DFT results

B2 ruthenium aluminide, neutral point defect V_Al, 32-atom host supercell, Al-rich regime; r2SCAN+SOC; defect formation enthalpy ΔHf 4.66 eV
Si3AsP2, two-dimensional (2D) nanosheet; GGA-PBEsol; E_vac − E_VBM 5.58 eV
tetragonal rutile vanadium dioxide, point defect W_V, 1 of 8 replaced; LAK; N(E) within ~0.4 eV of EF 0.301 states/eV per atom; spin polarization P close to the Fermi level 99.79 %; net spin magnetization integrated over the cell 9 μ_B; largest local magnetic moment (spin contribution) 1.429 μ_B
Li3NbS4 (P-43m), point defect As_S, 25% As substitution; GGA-PBEsol; net spin magnetization integrated over the cell 1 μ_B; largest local magnetic moment (spin contribution) 0.288 μ_B
wolframite-type zinc tungstate(001) surface, 7.4 Å thick layer; HSE06@PBE; theoretical Eg (direct) 3.906 eV
In2TeSe (P6_3mc); r2SCAN meta-GGA; harmonic mean of the directional hole effective masses 0.184 mₑ
ScBi2FeO6 (R3), Sn substituting for Fe, 1 in 4; HSE06 hybrid DFT (remark: not the ground state); theoretical maximum gap around the Fermi energy 2.773 eV; theoretical HOMO-LUMO gap 0.000 eV; net spin magnetization integrated over the cell 14 μ_B; largest local magnetic moment (spin contribution) 3.824 μ_B
LiSbTiSnO6 (R3); WC (remark: doubtful: it includes the strain energy of another functional's geometry); E_form -2.00 eV per atom